Calculated properties

Compound, Symmetry, Case, Method, Remark, Vacuum work function [eV], expt.
ordered Hf₀.₅Ti₀.₅Se₁.₂₅Te₀.₇₅, #6, "sheet, 2 layers", optPBE-vdW, -, 5.19, -
MgPd7Sb2As2, C2/m, "(001) surface, 15.0 Å film", DFT (r2SCAN), -, 4.84, -
NbWS₂Te₂, -, "phosphorus dopant on a sulfur site (P_S) (next to 2 Nb and 1 W) in a sheet, 1 in 12", hybrid DFT (HSE06), "doubtful: the cells may differ in a second way, such as a distortion that only some of them made, so their differences needn't come from the stated change", 5.02, -
(110) ordered W₀.₅Mo₀.₅GeSi surface, #123, 6.9 Å film, hybrid DFT (HSE06), -, 4.38, -
NiHfAs₂, -, "(001) film, about 13 Å thick (on the ordered crystal's own axes), with P for the outermost As", DFT (r2SCAN), -, 4.59, -
(010) TaSn₂ surface, #70, 4.9 Å film, DFT (LDA), -, 4.21, -
(010) ordered W₀.₅Mo₀.₅Ge₀.₅Si₁.₅ surface, #63, 7.9 Å film, DFT (r2SCAN), -, 4.53, -
VMo₃, -, "(010) film, about 9 Å thick ({110} on the underlying cubic axes), with Ti for the outermost V", hybrid DFT (HSE06), -, 4.67, -
(001) RhCo surface, #141, 12.9 Å film, DFT (r2SCAN), doubtful, 4.70, -
TiWCu, -, "(100) film, about 8 Å thick (on the ordered crystal's own axes), with Ni for the outermost Cu", hybrid DFT (HSE06), -, 3.83, -
Mg2Sc2Co, I4/mmm, "(101) surface, 12.3 Å film", DFT (r2SCAN), -, 3.10, -
(010) Ca₃Zn₄ surface, #71, 6.6 Å film, DFT (PBEsol), -, 3.15, -
(100) Zr₂Ag₃ surface, #129, 3.5 Å film, mBEEF, -, 3.74, -
(110) MgHfIr₂ surface, #123, 11.4 Å film, DFT (LDA), -, 4.42, -
La2RhSn4, Amm2, "(110) surface, 6.5 Å film", BEEF-vdW, -, 3.88, -
(001) θ-CuGa₂ surface, #123, 5.8 Å film, hybrid DFT (HSE06), -, 4.45, -
(110) Sc₄FeGa surface, #15, 12.5 Å film, DFT (PBEsol), -, 3.54, -
FeCo₅, -, "(010) film, about 10 Å thick, with Pt for the outermost Co", vdW-DF2, -, 5.24, -
(010) TiNiSi-type MnCoGe surface, -, 7.4 Å film, HSEsol, -, 4.72, -
(001) Ca₂RhF₈ surface, #12, 12.7 Å film, BEEF-vdW, -, 6.45, -
(111) L12 YbIn₃ surface, -, 5.3 Å film, MVS, -, 3.59, -
SrMg4, I4/m, "(110) surface, 10.2 Å film", rev-vdW-DF2, -, 3.87, -
(112̄0) TaCrGaC surface, #164, 6.0 Å film, hybrid DFT (HSE06), doubtful, 3.86, -
AuCu5Sn6, P-31m, "(11-20) surface, 3.6 Å film", DFT (r2SCAN), -, 4.43, -
Mo2N, Pmmn, "(100) surface, 5.7 Å film", DFT (PBEsol), -, 4.12, Mo2N (phase not stated): work function 5.33 eV
(112̄0) ScZrSnC surface, #186, 8.3 Å film, DFT (PBEsol), -, 3.32, -
PtTa₂Se₆, -, "neutral vacancy on the tantalum sublattice (V_Ta) in a sheet, 27-atom cell", BEEF-vdW, doubtful, 5.33, -
(010) CaPtGa₂ surface, #63, 15.1 Å film, DFT (PBEsol), -, 2.87, -
ZrTe₂, #186, "sheet, 2 layers", r²SCAN+rVV10, doubtful: the result may have an error that comes from the set-up or the analysis, 4.99, -
(110) ScAgZnAl surface, #216, 4.5 Å film, DFT (LDA), -, 4.36, -
(100) YRh₂B₂C surface, #139, 7.5 Å film, DFT (PBEsol), -, 4.48, -
(110) Li₂MgIn surface, #225, 7.0 Å film, r²SCAN+SOC, -, 3.73, -